| Compound | Space group | Case | Functional | Result |
|---|---|---|---|---|
| Cs3Er2Br9 (cesium erbium bromide) | R-3c, #167 | T/K = 300 | r2SCAN+rVV10 | lattice contribution to the thermal conductivity parallel to a 0.30 W/(m·K); κ_L along b 0.30 W/(m·K); phonon thermal conductivity parallel to c 0.35 W/(m·K) |
| LaBN2 | P-1 | at 300 K | r2SCAN | lattice contribution to the thermal conductivity parallel to a 3.8 W/(m·K); κ_L along b 3.3 W/(m·K); phonon thermal conductivity parallel to c 4.3 W/(m·K) |
| GdK3O8P2 | P21/m, #11 | T/K = 300 | r2SCAN | lattice contribution to the thermal conductivity parallel to a 0.96 W/(m·K); κ_L along b 1.4 W/(m·K); phonon thermal conductivity parallel to c 1.2 W/(m·K) |
| MgRuO4 (magnesium ruthenium oxide) | Pnc2, #30 | T/K = 300 | r2SCAN | κ_L 9.4 W/(m·K); κ_lat without phonon-isotope scattering 9.5 W/(m·K); lattice thermal conductivity at a crystallite size of 100 nm 6.5 W/(m·K); lattice contribution to the thermal diffusivity 3.2 mm²/s; C_V 2.94 MJ/(m³ K); heat-capacity-weighted mean anharmonic linewidth relative to frequency (%) 1.7 |
| chalcopyrite CdSb2Sn | - | T/K = 600 | r2SCAN+rVV10 | κ_L 2.2 W/(m·K); κ_lat without phonon-isotope scattering 2.2 W/(m·K); lattice thermal conductivity at a crystallite size of 100 nm 1.3 W/(m·K); lattice contribution to the thermal diffusivity 1.9 mm²/s; C_V 1.19 MJ/(m³ K); heat-capacity-weighted mean anharmonic linewidth relative to frequency (%) 4.0 |
| Sr3Mg2Cu2P4 | P-3m1 | at 600 K | r2SCAN | κ_L 2.1 W/(m·K); κ_lat without phonon-isotope scattering 2.1 W/(m·K); lattice thermal conductivity at a crystallite size of 100 nm 1.7 W/(m·K); lattice contribution to the thermal diffusivity 1.1 mm²/s; C_V 1.86 MJ/(m³ K); heat-capacity-weighted mean anharmonic linewidth relative to frequency (%) 3.5 |
| gamma-MnS | - | T/K = 300 | r2SCAN | lattice contribution to the thermal conductivity parallel to a 16 W/(m·K); κ_L along b 16 W/(m·K); phonon thermal conductivity parallel to c 17 W/(m·K) |
| Cu3NbS2Te2 | Cmm2, #35 | T/K = 600 | r2SCAN | lattice contribution to the thermal conductivity parallel to a 2.5 W/(m·K); κ_L along b 2.4 W/(m·K); phonon thermal conductivity parallel to c 2.2 W/(m·K) |
| LaBiSnO6 (lanthanum bismuth tin oxide) | P-31c, #163 | T/K = 300 | r2SCAN | lattice contribution to the thermal conductivity parallel to a 6.8 W/(m·K); κ_L along b 6.8 W/(m·K); phonon thermal conductivity parallel to c 5.0 W/(m·K) |
| Bi2OS2 | P4/nmm, #129 | T/K = 300 | r2SCAN+rVV10 | κ_L 2.9 W/(m·K); κ_lat without phonon-isotope scattering 2.9 W/(m·K); lattice thermal conductivity at a crystallite size of 100 nm 2.4 W/(m·K); lattice contribution to the thermal diffusivity 1.6 mm²/s; C_V 1.76 MJ/(m³ K); heat-capacity-weighted mean anharmonic linewidth relative to frequency (%) 5.0 |
| GeS2Se2Sr2 | Ama2, #40 | T/K = 300 | r2SCAN+rVV10 | lattice contribution to the thermal conductivity parallel to a 1.1 W/(m·K); κ_L along b 1.1 W/(m·K); phonon thermal conductivity parallel to c 1.1 W/(m·K) |
| Ba-Ca-Ag-Bi compound BaCaAgBi | F-43m, #216 | T/K = 300 | r2SCAN+rVV10 | κ_L 0.68 W/(m·K); κ_lat without phonon-isotope scattering 0.69 W/(m·K); lattice thermal conductivity at a crystallite size of 100 nm 0.56 W/(m·K); lattice contribution to the thermal diffusivity 0.54 mm²/s; C_V 1.27 MJ/(m³ K); heat-capacity-weighted mean anharmonic linewidth relative to frequency (%) 4.9 |